Computed values

bare Ag(111) surface, ordered monolayer of the sulfonic acid C8H18O3S (R-SO3H → RSO3* + ½ H2, R = octyl), 4.63 molecules per nm², 1 per cell
functional: optB88-vdW on rev-vdW-DF2 geometries
remark: not checked against measurements
grafting energy per molecule from the vapour onto the ungrafted surface (favourable when negative): -1.83 eV

h-boron nitride, C–Si defect pair (C_B–Si_B), at the measured lattice, charge +1, spin 1/2, about C1 symmetry, nucleus: N with 2 B at 1.43 to 1.44 Å and 1 Si at 1.68 Å, 1.68 Å from the atom with the most spin
functional: HSE
p contribution to the site's PAW-sphere spin magnetisation: 0.045 electrons

H-passivated Si(111) (one H per top-layer Si) after substitution of Br for H at 0.9 nm⁻², recoil ejection of SiBr from the surface, kick along the outward normal to the group SiBr as a whole, which has 3 Si-Si bonds to the surface and whose Si lies 2.26 Å below the highest atom, 1.15 nm² cell at 0 K, one trajectory after a recoil of 18.78 eV
functional: r2SCAN molecular dynamics
Δz of SiBr at 9.09 fs: 0.52 Å
Δz of SiBr at 18.56 fs: 1.04 Å
Δz of SiBr at 28.31 fs: 1.54 Å
Δz of SiBr at 38.43 fs: 2.02 Å
Δz of SiBr at 50.73 fs: 2.57 Å
Δz of SiBr at 61.79 fs: 3.05 Å

scission of surface-bound CH2C into surface-bound CH2 and a carbon adatom on the Si/Ti termination of Ti5Si3(0001)
functional: harmonic transition-state theory on rev-vdW-DF2
remark: this method missed its lab check on barriers; the program warned about an electronic state; an adsorbed atom has sunk below the surface
log10(k_1/s⁻¹), forward step, T = 200 °C: 12.3
log10(k_1/s⁻¹), forward step, T = 300 °C: 12.5
log10(k_1/s⁻¹), forward step, T = 400 °C: 12.6
lg(k_rev/s⁻¹) at 300 °C, site-normalised, unit coverages: -10.6

AlN:Pb (P63mc, [Pb] = 1.3×10²¹ cm⁻³, 2.78% of Al sites), periodic array of neutral dopants, at the undoped r2SCAN lattice, no spin-orbit coupling
functional: LAK on r2SCAN geometries
remark: not checked against measurements; the conduction band edge is ill-defined
energy shift of the lowest minority-spin split CBM level relative to the undoped host: -1.776 eV
minority-spin spectral weight of the lowest CBM sublevel: 22 %
shift due to doping of the second-lowest minority-spin level arising from the splitting of the conduction band minimum (CBM): 0.226 eV
host CBM character of the second-lowest CBM-derived minority-spin level: 76 %

zinc oxide, Te atom occupying an O lattice site (Te_O), net spin 0 μB at charge +4 and 1 μB at charge +3, in a metastable form at charge +3
functional: r²SCAN
remark: the same atoms are lower as another defect; one charge is never the lowest (negative U); an unsure charge correction; one vibration describes it poorly; one charge would lose its carrier to a band; such values missed their lab check
energy of the effective phonon mode at charge +4, 1D configuration coordinate for the +4/+3 transition: 34 meV
Huang–Rhys factor in charge state +3, starting from the geometry of charge state +4: 42
energy of the effective phonon mode at charge +3, 1D configuration coordinate for the +4/+3 transition: 25 meV
photoluminescence linewidth at 0 K for recombination of a conduction-band electron with the defect in charge state +4: 0.33 eV

the reaction Al(CH3)* → Al* + CH3* on Al-terminated γ-TiAl(110) precovered with 15.3 Al per nm², 1.37 nm² cell
functional: r2SCAN+rVV10//rev-vdW-DF2
remark: this method puts whole depositions too far uphill; the slab's lower magnetic state isn't used
reaction energy with each species adsorbed separately: -0.05 eV

bare Cu(100), Cl atom (bonded to 4 Cu of the surface) of adsorbed atomic Cl, coverage 0.99 per nm²
functional: RPBE ΔSCF on r2SCAN+rVV10 geometries
Cl 2p3/2 binding energy (referenced to the Fermi level, calibrated to one measured line): 198.74 eV

elementary step CH3CH2OH(ads) → CH2CH2OH(ads) + H(ads) on Mo(110) at a toluene precoverage of 1.1 nm⁻², 1.75 nm² cell
functional: rev-vdW-DF2
remark: not checked against measurements
reaction energy with each species adsorbed separately: -0.54 eV

gallium antimonide, Ga vacancy, charge -3, no free-carrier scattering, 1e20 defects/cm³
functional: PBEsol (partly with r2SCAN force constants) + T-matrix and Boltzmann transport
remark: the same calculation in r2SCAN missed its lab check on dopants that give free carriers; the defect's scattering is probably a little low; from a small supercell, whose images affect the defect strongly; the host's gap nearly or wholly closes in this functional; a lower structure may have been missed; this charge state may not be the stable one
suppression of the phonon thermal conductivity at 300 K: 64 %
defect contribution to the thermal resistivity at 300 K: 59 m K/kW

a shorted capacitor of polar (Pca21) Hf0.5Zr0.5O2 (001) between RuAl(110) electrodes, 8 cation planes thick, ordered alloy, CsCl-type RuAl strained to fit the film, abrupt single-domain model, polarization counted from cubic fluorite, with 1/2 O added for each outermost cation at its top interface, polarized toward the top interface, at the interface that the polarization points toward
functional: r2SCAN+rVV10
remark: not checked against measurements; the film reconstructed here
Zr(film)–Ru(electrode) contacts per unit interface area: 7.6 per nm²
shortest Zr(film)–Ru(electrode) distance: 2.74 Å
mean interfacial bond length between film Zr and electrode Ru: 3.11 Å
Hf(film)–Ru(electrode) contacts per unit interface area: 6.3 per nm²
shortest Hf(film)–Ru(electrode) distance: 2.90 Å
mean interfacial bond length between film Hf and electrode Ru: 3.21 Å

M-phase (P21/c) ZrO2 (001) film with 6 layers of metal ions and vacuum on both sides, 2×1 cell, bare, doped with 2 Dy for Zr and 1 O vacancy per 54 Å² cell, dopants in the second cation layer
functional: one-shot HSE06 on r2SCAN+rVV10 orbitals and geometries
remark: not checked against measurements; includes a lasting rearrangement of the host; the k-mesh can miss a band edge; 4f levels left out
depth of the valence band maximum below the vacuum level of the face near the dopants: 8.29 eV
ionization energy at the surface far from the dopants: 8.86 eV
EA (surface nearest the dopants): 2.89 eV
depth of the conduction band minimum below the vacuum level of the far face: 3.46 eV
calculated band-gap energy (counting any surface states): 5.4 eV